Simulation summary

DD-r²SCAN gives gallium on the zirconium site in monoclinic ZrO2 (P21/c) (net spin 1 μB at charge 0 and 0 μB at charge -1) (remark: the same atoms are lower as another defect; such values missed their lab check) a ħω_eff, charge state q = 0, along the 0/-1 configuration coordinate of 31 meV, a ΔE_rel at q = -1, initial geometry q = 0 of 1.46 eV, a Huang–Rhys factor for lattice relaxation after the charge-state change 0 → -1, evaluated in charge state -1 of 39, a ħω_eff, charge state q = -1, along the 0/-1 configuration coordinate of 33 meV and an emission FWHM at 0 K for electron capture in charge state 0 of 0.56 eV. HSE predicts that bromine on the oxygen site in bixbyite In2O3 (net spin 0 μB at charge +3 and 1 μB at charge +2) (remark: such values missed their lab check) has a ħω_eff, charge state q = +3, along the +3/+2 configuration coordinate of 32 meV and a ħω_eff, charge state q = +2, along the +3/+2 configuration coordinate of 20 meV. HSE predicts that a hafnium–oxygen divacancy in monoclinic HfO2 (P21/c) (on the O site with 3 Hf neighbours at a mean 2.08 Å, net spin 2 μB at charge +2 and 1 μB at charge +1) (remark: such values missed their lab check) has a ħω_eff, charge state q = +2, along the +2/+1 configuration coordinate of 28 meV, a ΔE_rel at q = +1, initial geometry q = +2 of 1.53 eV, a Huang–Rhys factor for lattice relaxation after the charge-state change +2 → +1, evaluated in charge state +1 of 41, a ħω_eff, charge state q = +1, along the +2/+1 configuration coordinate of 33 meV and an emission FWHM at 0 K for electron capture in charge state +2 of 0.61 eV. DD-r²SCAN gives a defect pair of aluminum on the gallium site and zinc on the gallium site in wurtzite GaN (P63mc) (net spin 1 μB at charge 0 and 0 μB at charge -1) (remark: such values missed their lab check) a ħω_eff, charge state q = 0, along the 0/-1 configuration coordinate of 25 meV, a ΔE_rel at q = -1, initial geometry q = 0 of 0.73 eV, a Huang–Rhys factor for lattice relaxation after the charge-state change 0 → -1, evaluated in charge state -1 of 17, a ħω_eff, charge state q = -1, along the 0/-1 configuration coordinate of 38 meV and an emission FWHM at 0 K for electron capture in charge state 0 of 0.45 eV.